DFT results

Calculations on an YFeO3 orthoferrite(100) slab (8.3 Å thick layer) with r²SCAN yield a DOS within ~0.2 eV of E_F of 0.278 states/eV per atom, a spin polarization near the Fermi level of -23.64 % and a largest atomic spin magnetic moment of 3.921 μB. Calculations on tetragonal Hf3Zr2CN4 (I4/mmm) with r²SCAN-L yield a DOS within ~0.2 eV of E_F of 0.280 states/eV per atom. Calculations on a cadmium atom occupying an antimony lattice site in tetragonal Sr2Pd4P3Sb (P-4m2) (on 1 of 4 sublattice sites) with HISS yield a DOS within ~0.4 eV of E_F of 0.362 states/eV per atom. With r²SCAN+SOC, we obtain for a silver atom occupying a titanium lattice site (site 2 of 4) in monoclinic titanium niobium carbide (Ti5NbC3) (C2/m) (on 1 of 20 sublattice sites) a DOS within ~0.4 eV of E_F of 0.588 states/eV per atom.